Simulation summary

Co3Mo2Si4 (Imm2, orthorhombic), (0 1 0) face, 5.8 Å film
functional: PBEsol
surface formation energy: 2.67 J/m^2

Sn4GeS5Se5, sheet
functional: r²SCAN+rVV10
remark: doubtful
EA: 5.64 eV